Simulation summary

With rev-vdW-DF2, we obtain for ZnSnO$_{2}$ (#129) a density of 5.250 g/cm³, a mean distance to the nearest neighbour of 2.141 Å, a lattice constant a of 3.941 Å, a lattice constant c of 8.801 Å and a mean distance from the Zn site to its 4 nearest neighbours of 2.013 Å. With PBEsol, we obtain for BaI2 (P-62m) a density of 5.417 g/cm³, a mean distance to the nearest neighbour of 3.502 Å, a lattice constant a of 9.036 Å, a lattice constant c of 5.087 Å and a mean distance from the I site to its first shell of neighbours of 3.779 Å. In experiments on it, a = 9.147, c = 5.173 Å (anti-Fe2P type, powder, high-pressure form). In experiments on BaI2 (orthorhombic, Pnma), the density is 5.15 g/cm³ (298 K). Calculations on TaWC$_{2}$ (#123) with PBE yield a density of 14.86 g/cm³, a mean distance to the nearest neighbour of 2.211 Å, a lattice constant a of 3.127 Å, a lattice constant c of 4.444 Å and a mean distance from the W site to its 6 nearest neighbours of 2.215 Å. With PBEsol, we obtain for In$_{3}$Al$_{2}$GaSb$_{3}$As$_{3}$ (#8) a density of 5.126 g/cm³, a mean distance to the nearest neighbour of 2.610 Å, a lattice constant a of 7.461 Å, a lattice constant b of 12.92 Å, a lattice constant c of 7.535 Å and a β of the conventional cell of 109.3 °. With PBEsol, we obtain for Ti$_{2}$PdPtSi$_{4}$ (#6) a density of 6.979 g/cm³, a mean distance to the nearest neighbour of 2.457 Å, a lattice constant a of 5.419 Å, a lattice constant b of 3.726 Å, a lattice constant c of 6.006 Å and a β of the conventional cell of 90.84 °. Calculations on CoAs$_{2}$ (#205) with PBEsol yield a density of 7.565 g/cm³, a mean distance to the nearest neighbour of 2.353 Å, a lattice constant a of 5.681 Å and a shortest distance from Co to another atom of 2.353 Å. In the lab, CoAs2 (safflorite) shows a density of 7.2 g/cm³. Calculations on PbZn2S2Se (P3m1) with PBE yield a density of 5.285 g/cm³, a mean distance to the nearest neighbour of 2.507 Å, a lattice constant a of 3.959 Å, a lattice constant c of 22.27 Å and a mean distance from the Pb site to its 4 nearest neighbours of 2.929 Å. With r2SCAN, we obtain for Mg$_{2}$AuSn (#216) a density of 7.346 g/cm³, a mean distance to the nearest neighbour of 2.990 Å, a lattice constant a of 6.906 Å and a mean distance from the Mg site to its 8 nearest neighbours of 2.990 Å. With PBE, we obtain for Sc3InN4 (R-3m) a density of 5.329 g/cm³ and a mean distance to the nearest neighbour of 2.270 Å. Calculations on ThCdSe3 (Cmcm) with PBEsol yield a density of 7.718 g/cm³, a mean distance to the nearest neighbour of 2.801 Å, a lattice constant a of 4.079 Å, a lattice constant b of 13.33 Å, a lattice constant c of 9.201 Å and a mean distance from the Cd site to its 6 nearest neighbours of 2.817 Å. Calculations on PbFeZr2O6 (P4/mmm) with PBEsol yield a density of 6.529 g/cm³, a mean distance to the nearest neighbour of 2.202 Å, a lattice constant a of 4.102 Å, a lattice constant c of 8.185 Å and a mean distance from the Fe site to its 12 nearest neighbours of 2.851 Å. Calculations on SrI$_{2}$ (#225) (+3% biaxial strain in the (001) plane) with r2SCAN yield a density of 4.146 g/cm³, a mean distance to the nearest neighbour of 3.542 Å, a shortest distance from I to its first shell of neighbours of 3.542 Å, a longest distance from I to its first shell of neighbours of 3.542 Å and a strain normal to the (001) plane of -0.928 %. In the lab, unstrained SrI2 (Pbca) shows a density of 4549 kg/m³ (298 K). With PBEsol, we obtain for V2IrNiSi2 (R3m) a density of 7.875 g/cm³, a mean distance to the nearest neighbour of 2.368 Å, a lattice constant a of 3.937 Å, a lattice constant c of 19.27 Å and a mean distance from the Ir site to its 8 nearest neighbours of 2.447 Å. Calculations on Nb$_{2}$Mo (#164) with PBEsol yield a density of 9.383 g/cm³, a mean distance to the nearest neighbour of 2.763 Å, a lattice constant a of 4.510 Å, a lattice constant c of 2.831 Å and a mean distance from the Nb site to its 8 nearest neighbours of 2.787 Å. With PBE+D3(BJ), we obtain for SbB$_{7}$P$_{8}$ (#44) a density of 2.822 g/cm³, a mean distance to the nearest neighbour of 1.904 Å, a lattice constant a of 3.331 Å, a lattice constant b of 27.09 Å, a lattice constant c of 5.806 Å and a mean distance from the Sb site to its 3 nearest neighbours of 2.250 Å. Calculations on SnBi$_{2}$Se$_{2}$Te$_{2}$ (#160) with rev-vdW-DF2 yield a density of 7.223 g/cm³, a mean distance to the nearest neighbour of 2.983 Å, a lattice constant a of 4.311 Å, a lattice constant c of 40.70 Å and a mean distance from the Bi site to its 6 nearest neighbours of 3.129 Å.